Calculations on B3NP2 (space group P3m1) (-0.75% axial strain in the [11-20] direction) with GFN1-xTB (tight binding) yield an electron effective mass of 0.50 m_e.